Computed values

Q: What does r2SCAN give for the V_{Cr}[0] defect in HfGaCr₃Se₈ (R3m, #160) (26-atom cell)?
A: The cell spin magnetic moment is 12.09 Bohr magnetons and the maximum local spin moment is 2.996 Bohr magnetons.

Task: estimate the PBEsol result for the As_{Se} defect (site 2 of 9) in a sheet of Sn₄HfSSe₉ (1 in 18) (remark: doubtful).
Answer: cell spin magnetic moment 0.333 Bohr magnetons and maximum local spin moment 0.070 Bohr magnetons

Q: What does r2SCAN give for the Li_{Zn} defect (site 1 of 3) in ZnMgSSe (Cm, #8) (1 in 9) (remark: doubtful)?
A: The cell spin magnetic moment is 0.241 Bohr magnetons and the maximum local spin moment is 0.030 Bohr magnetons.

Q: What does optPBE-vdW give for the Bi_{Mo}[0] defect (5-fold site) in Mo₂BiCuO₈ (P1, #1) (36-atom cell) (remark: doubtful: the moment doesn't fit the electron count, so bands are partly filled on this k-mesh)?
A: The cell spin magnetic moment is 1.739 Bohr magnetons and the maximum local spin moment is 0.442 Bohr magnetons.